Simulation summary

## hexagonal antiperovskite Ba3SbN (space group P63/mmc), (10-10) surface
r²SCAN+rVV10 results
surface energy: 0.6 J/m²

## LaRhHg (space group P-62m), (10-10) surface
r²SCAN results
surface energy: 0.9 J/m²